First-principles data

La3Si6N11 (P4bm), V_{N}[0], N-rich by r2SCAN meta-GGA → formation enthalpy 4.7 eV
Ba2BiI (R-3m), (10-14) face by r2SCAN meta-GGA → surface energy 0.3 J m-2